Calculated properties

At the RPBE level, a sodium adatom on silver (111) (remark: the same calculation in r2SCAN+rVV10 missed its lab check on metal adatoms) shows an adsorption energy referenced to the isolated gas-phase atom (negative if bound) of -1.509 eV.
According to r²SCAN+rVV10, calcium-doped Hf0.25Zr0.75O2 in the polar Pca2_1 phase, Ca on 6.25% of cation sites with compensating V_O on 3.12% of O sites (cell and ions relaxed to zero stress, single Zr23Hf7Ca2O62 SQS cell, single-domain state, 1 along the long axis, 3 along P measured from the fluorite phase) (remark: not checked against measurements) has a piezoelectric constant e33 of -1.26 C/m2, a piezoelectric constant e31 of -0.93 C/m2, a piezoelectric constant e32 of -1.69 C/m2, a piezoelectric constant e15 of -0.15 C/m2 and a piezoelectric constant e24 of 0.61 C/m2.
According to r²SCAN + transition-state theory with a kT/h prefactor, a Si dangling bond back-bonded to three Si atoms near the HfSiO4/Si(001) interface (0.6 Å into the Si from interface 1, the upper (001) face of Si against HfSiO4, total charge 0, reaction: Si-H + H2O → Si-OH + H2) (remark: one path at one site in one model; not checked against measurements) has a log10(kf/s⁻¹) with zero-point energy correction at 125 °C of -11.2, a log10(kf/s⁻¹) with zero-point energy correction at 400 °C of -1.1, a base-10 logarithm of the reverse rate constant (s⁻¹) including zero-point energy at 125 °C of -5.3 and a base-10 logarithm of the reverse rate constant (s⁻¹) including zero-point energy at 400 °C of 2.4.
At the r²SCAN molecular dynamics level, the recoil ejection of O from the surface of initially bare Cu(111), then modified (added O: 1.5 per nm²) (kick along the outward normal to the O atom, which has 3 O-Cu bonds to the surface and is outermost, 0.66 nm² cell at 0 K) (remark: not checked against measurements) shows an estimated kinetic energy remaining in the outward motion of O once free of the surface, given a recoil of 6.88 eV of 2.07 eV.
According to r²SCAN-D4/SMD//B3LYP-D4 with 12 explicit outer waters, the loss of H⁺ from [Sr(C5H7O2)(H2O)6]⁺ to give [Sr(C5H7O2)(OH)(H2O)5] in water (ligand, in any protonation state: acetylacetonate) (remark: the same calculation in ωB97M-V/SMD missed its lab check; the method's mean absolute error on like measurements is 2.6 log units) has a dissociation constant (pKa, 25 °C) of 11.9.
At the rev-vdW-DF2 level, SiHI2 adsorbed on the Si/Ti-terminated Ti5Si3(0001) surface (remark: this method missed its lab check; the program warned about an electronic state; some starts fell apart, so it may be short-lived) shows a formation energy E_f with respect to gaseous HI, SiH4 and H2 of -4.45 eV.
At the HSE06 hybrid DFT level, a manganese interstitial defect in ordered Mg0.5Zn0.5Se [P-4m2, #115] (alloy with ordered site occupancies) shows a minimum Mn–Se interatomic distance in charge state +1 of 2.43 Å.
According to RPBE+D4, Cu substituting for Al at the coincidence interface of Al3Sc(111) with two sheets of graphene (a single solute atom per 0.87 nm², 3:16 in-plane cell ratio, misoriented by 30°, graphene strained 1.8%/1.8%) (remark: the same calculation in r2SCAN missed its lab check; an idealized interface, with no sites tried inside the graphene) has a Δ(2γ_int) per solute atom in the Rice-Wang model, solute on the Al3Sc fracture surface (negative = embrittling) of 0.00 eV.
At the CCSD(T) with measured sublimation enthalpies level, the conversion of gaseous WF6 + B2H6 into solid W and gaseous 2 BF3 + 3 H2 shows an enthalpy change of the reaction at 298 K of -5.01 eV.
At the dielectric-dependent r²SCAN hybrid on r²SCAN geometries level, the screw-oriented perfect dislocation in gallium monophosphide [F-43m, #216] (Burgers vector 1/2⟨110⟩, line along ⟨110⟩, core structure: shuffle set, in the middle of a six-membered ring, dipole array with cores 19 Å apart) (remark: the same calculation in r2SCAN missed its lab check; the lowest core is split in two, so its energy depends on the cell) shows an E_core − E_core(lowest structure in r2SCAN) of 0.089 eV/Å.
According to LC-ωPBE, a Si₂Ge≡Ge• centre near the SiO2/relaxed Si0.75Ge0.25(001) interface (0.9 Å into the Si0.75Ge0.25 from interface 1, total charge 0, reaction: Ge• + HCl → Ge-Cl + H) (remark: one path at one site in one model; the released atom ends up bonded, not free; an end point may not be fully relaxed; more than one step, with one saddle converged; the path dips below its end; the products have a lower arrangement; not checked against measurements) has an energy of the transition state relative to the final state of 0.68 eV.
At the ωB97M-V/SMD//B3LYP-D4 level, the formation of SiF4 and SiF3(NH2) from HF and SiF3(NHSiF3) in aqueous solution (undissociated solutes at 1 mol L⁻¹ in pure water, no explicit solvent molecules) (remark: checked against only a few measurements; the continuum hydrates HF too weakly) shows a Gibbs free energy of reaction at 25 °C of -63.9 kJ/mol and an electronic energy difference ΔEel (products minus reactants) of -53.8 kJ/mol.
At the rev-vdW-DF2 level, the reaction Ru(PhEt)(chd)* → Ru(cyclo[CH2CHCHCHCHCH])(PhEt)* + H* on Ru(10-15) precovered with 5.9 NH per nm² (1.69 nm² cell, PhEt: ethylbenzene, chd: 1,3-cyclohexadiene) (remark: this method missed its lab check on clean surfaces' barriers; the barrier may be far too high, as the path may not begin at the reactant's lowest pose; the layer rearranges into a higher form than its reference, and a lower one may exist; the search may have missed a lower arrangement of the layer; the barrier may be too low, as DFT didn't follow the whole path; the clean surface was searched harder than the layer) shows a change in transition-state energy from the clean surface, with both energies relative to the gas of 2.98 eV.
According to r²SCAN+rVV10, the reaction O-H* + Sb(NMe2)3 → O-Sb(NMe2)2* + HNMe2 (first ligand exchange) on α-cristobalite SiO2(101) with single silanols (one OH per surface Si) at 4.9 per nm² (1.63 nm² supercell) has a Bader charge of the reacting O atom at the transition state of -1.54 e, a Bader charge of the reacting H atom at the transition state of 0.58 e, a Bader charge of the reacting Sb atom at the transition state of 1.61 e and a Bader charge of the reacting N atom at the transition state of -1.21 e.
At the r²SCAN+rVV10 level, a single Al adatom at an A step (with a square microfacet) of Ti(0001) (remark: this method missed its lab check on barriers) shows an energy barrier for hops parallel to the step, at its lower edge of 0.427 eV, an E_hop for descent over the step (from the upper edge) of 1.105 eV and a step-descent barrier by exchange, from the upper step edge of 0.198 eV.
According to dielectric-dependent r²SCAN hybrid on r²SCAN geometries, P on Si's site at the C core of the Frank partial of vacancy type in SiC [P63mc] (4H polytype, Burgers vector 1/4[0001], line along ⟨11-20⟩, fault plane (0001), lowest core structure found, one defect per 12.3 Å of line) (remark: the same calculation in r2SCAN missed its lab check in Si) has a dislocation binding energy of the defect with charge +1, positive if attractive of 0.64 eV.
According to HSE06 hybrid DFT, nitrogen at the oxygen position in cubic yttrium sesquioxide (μ_tot(q = +4) = 1 μB, μ_tot(q = +3) = 2 μB, q = +3 in a metastable atomic configuration) (remark: it has rearranged away from the named sites; one charge is never the lowest (negative U); a lower electronic state was found; such values missed their lab check) has a Franck–Condon shift dFC in charge state +4, from the geometry of charge state +3 of 1.06 eV, a Huang–Rhys factor on the q = +4 potential energy surface, starting from the q = +3 structure of 31, an effective harmonic phonon energy of the q = +4 potential energy curve in the +4/+3 configuration coordinate diagram of 29 meV, a Franck–Condon shift dFC in charge state +3, from the geometry of charge state +4 of 1.08 eV, a Huang–Rhys factor on the q = +3 potential energy surface, starting from the q = +4 structure of 30 and an effective harmonic phonon energy of the q = +3 potential energy curve in the +4/+3 configuration coordinate diagram of 30 meV.
At the r²SCAN molecular dynamics level, a primary Se recoil in tungsten(IV) selenide (2H polytype, coordination 3 to W, 168-atom box at 0 K, r2SCAN+rVV10-relaxed lattice, recoil direction about 3° from [11-20], 47° away from a neighbour bond, impact parameter 0.2 Å relative to the Se atom 3.3 Å ahead) shows a maximum PKA displacement at a recoil energy of 6.91 eV of 1.25 Å, a maximum PKA displacement at a recoil energy of 9.95 eV of 1.59 Å, a maximum PKA displacement at a recoil energy of 14.3 eV of 2.39 Å, a maximum PKA displacement at a recoil energy of 17.2 eV of 2.63 Å, a maximum PKA displacement at a recoil energy of 20.6 eV of 2.77 Å and a maximum PKA displacement at a recoil energy of 24.8 eV of 2.88 Å.
According to PBEsol on r²SCAN geometries, antimony diffusion by exchange with a vacancy in Ru2Al3 [I4/mmm, #139] (starting from an Sb_Ru–V_Ru pair, whose minimum-energy arrangement puts Sb on the Al sublattice) (remark: not checked against measurements; an upper bound; activation energies built on it missed their lab check) has a migration barrier within the (001) plane of 3.85 eV and a highest saddle-point energy for solute jumps, relative to the most stable solute–vacancy pair of 2.77 eV.
According to B3LYP-D4/C-PCM, the second intermediate in the aqueous cleavage of the Si-P bond of Si(OH)3-PH2 (a cluster model of phosphorus-doped silicon) by HF2⁻ (3 further explicit waters, etchant at 1 mol/L, associative path; at this point: with the bond broken and a new group on the center) has a Si–P(leaving group) distance of 3.975 Å, a Si-F bond length (entering group) of 1.614 Å and a bond angle between the newly attached and departing groups of 153 deg.
According to rev-vdW-DF2, the reaction Ir(Me-amd)(CO)2* + O* → Ir(CO)2* + CH3NC(CH3)(O)NCH3* on Ir(111) precovered with 7.4 O per nm² (1.61 nm² cell, Me-amd: N,N'-dimethylacetamidinate) (remark: this method missed its lab check on clean surfaces' barriers; the barrier may be too high, as the path starts above the reactants' lowest state; a lower path may have been missed; only an estimate, as no saddle converged) has a ΔE‡ from the separately adsorbed reactants of 2.22 eV.
According to r²SCAN-D4/SMD//B3LYP-D4 with no outer waters and a literature proton hydration energy, the loss of H⁺ from [TiF(H2O)5]²⁺ to form [TiF(OH)(H2O)4]⁺ in aqueous solution (remark: the same calculation in ωB97M-V/SMD missed its lab check; the method's mean absolute error on like measurements is 4.0 log units) has a dissociation constant (pKa, 25 °C) of 1.2.
At the HSE06 hybrid DFT level, Y on Al's site next to interstitial N in wurtzite AlN [P63mc] (charge +2, spin 1/2, about C1 symmetry, nucleus: Al with 5 N at 1.86 to 2.14 Å and 2 Al at 2.61 to 2.62 Å, 1.88 Å from the atom with the most spin) shows a quadrupole coupling constant CQ(²⁷Al) of 11.7 MHz, a quadrupolar asymmetry parameter ηQ of 0.34, a Voronoi spin population of the atom of 0.011 electrons, a Np↑ − Np↓ in the atom's PAW sphere of 0.004 electrons and a d-orbital spin population in the atom's PAW sphere of 0.005 electrons.
At the PBEsol on HSE06 geometries level, an O vacancy (charge -2; spin moment 2 μB; 5.1 Å into the amorphous HfO2 from the interface; nearest its centre are Hf at 1.9 Å, Hf at 2.2 Å and Hf at 2.2 Å) in a stack of a-HfO2 on a-Al2O3 (remark: atoms' shifts narrowly missed their lab check; one small model of the interface; includes a wider rearrangement of the stack) shows a defect-induced initial-state Hf 4f CLS of a single atom at 1.9 Å from the centre of the defect of -0.82 eV, a change in Hf 4f binding energy on introducing the defect (initial-state model, single atom, lower in value of 2 kinds of site 2.2 Å from the defect centre) of -0.83 eV, an initial-state Hf 4f BE shift due to the defect for the atom with the higher of 2 distinct values 2.2 Å from its center of -0.50 eV, a defect-induced initial-state Hf 4f CLS of a single atom at 2.5 Å from the centre of the defect of -0.88 eV, a defect-induced O 1s core-level binding energy shift (initial-state approximation, mean of 2 atoms at 2.6 Å from the defect centre) of -0.12 eV and a change in O 1s binding energy on introducing the defect (initial-state model, single atom, lower in value of 2 kinds of site 2.7 Å from the defect centre) of -0.08 eV.
According to LDA on r²SCAN+rVV10 geometries, a shorted capacitor of polar (Pca21) ZrO2 (001) between Ti-ended TiN(111) electrodes (8 cation planes thick, rock-salt TiN strained to fit the film, abrupt single-domain model, polarization counted from cubic fluorite, with 1/2 F added for each outermost cation at its top interface) (remark: not checked against measurements; a band edge is near the Fermi level in r2SCAN+rVV10, so carriers may spill into the film; electrons in the film probably pin an interface's barrier) has a ΦBn(P↑) − ΦBn(P↓), averaged over both interfaces of 0.26 eV.
At the r²SCAN-D4/SMD//B3LYP-D4 level, the aqueous cleavage of the Si-C bond of Si(OH)3-C2H5 (a cluster model of a low-k film, as made or after a plasma) by acid hydrolysis with H3O⁺ (3 further explicit waters, etchant at 1 mol/L, an alternative to the lowest path found, direct path with no adduct) (remark: this method missed its lab check; probably too high, as the hydronium must stay beside the bond) shows a Gibbs free energy barrier at 25 °C (largest rise from the reactants or any preceding minimum) of 174.1 kJ/mol.
According to r²SCAN + harmonic transition-state theory, migration of the bromine interstitial in TiAlN2 [I41/amd, #141] (Br replacing N at rest, the N atom expelled, fastest in-plane direction of (001), 1 bar HBr + 1 bar H2, ideal dilute solution, no compound phase) (remark: not checked against measurements; the small cell strains the interstitial, raising its energy; the small cell strains the saddle, raising its energy; one saddle of the network is mostly a move of host atoms, with an assumed prefactor; a lower path may have been missed) has a base-10 logarithm of the permeability in atoms per meter per second at 100 °C of -182.3, a base-10 logarithm of the permeability in atoms per meter per second at 400 °C of -93.9 and a base-10 logarithm of the permeability in atoms per meter per second at 800 °C of -52.8.
At the r2SCAN meta-GGA level, lithium at the boron position in cubic boron monoarsenide shows a minimum Li–B interatomic distance in charge state 0 of 2.19 Å and a distance of the Li atom from the lattice site, charge 0 of 1.79 Å.
At the ωB97X-D3(BJ) level, the reactant complex of the gas-phase reaction Al(CH3CH(CH3)O)(CH3)2 + Si(OH)3(Si(OH)3) → Al(CH3CH(CH3)O)(Si(OH)3)(CH3) + Si(OH)3(CH3) (singlet; second reactant: a molecular model of an oxygen vacancy, which is an Si-Si bond; surface modeled: silica) shows a S_rel (298 K, 1 bar, separated reactants as zero) of -226.6 J/(mol K), an Al–O distance for the extra bond between the two reactants of 1.95 Å, an order of the additional aluminum-oxygen bond between the two reacting species from Mayer analysis of 0.55 and a Hirshfeld charge of the first reactant fragment of -0.12 e.
At the r2SCAN meta-GGA level, C_i at the 30° Shockley partial in germanium [Fd-3m, #227] (Burgers vector 1/6⟨112⟩, line along ⟨110⟩, glide plane (111), core structure: glide set, with its core atoms paired along the line, one defect per 16.1 Å of line) (remark: not checked against measurements) shows a charge transition level ε(+1/0) in the bulk, relative to the VBM of 0.17 eV.
According to r2SCAN meta-GGA, a Zn atom (bonded to 4 O; 2.70 Å from the defect) at interstitial H (charge -1; as a hydroxyl; nearest metals Ga at 2.5 Å, Zn at 2.6 Å, Zn at 2.7 Å, Ga at 2.7 Å and Ga at 3.6 Å) in amorphous Ga-Zn-O with Ga:Zn = 1:1 (remark: such values missed their lab check; a learned potential made the glass; metals trap two of the electrons; includes a lasting rearrangement of the glass) has a ⁶⁷Zn quadrupole coupling C_Q (eQV_zz/h) of -18.0 MHz and a ηQ of 0.37.
At the LAK with a full core hole on r²SCAN geometries level, an O atom (neighbours Ga at 1.96 Å (which has 4 O), Ga at 2.02 Å (5 O), In at 2.19 Å (6 O), In at 2.35 Å (6 O)) in amorphous multicomponent oxide with In, Ga and Zn cations in a mole ratio of 2:3:1 (defect-free quenched configuration #3, spectral broadening 1 eV, measured ZnO peak used as the energy calibration standard) (remark: such values missed their lab check; a learned potential made the glass) shows an O K-edge absorption threshold (taken at a cross-section of 0.25 Mb) of 532.25 eV, a normalized first moment of the O K-edge XAS spectrum over 528–548 eV of 538.26 eV, a position of the 1st of 2 absorption peaks at the O K edge of 533.9 eV and an E_peak (O K-edge XAS, 2nd of 2 peaks) of 539.2 eV.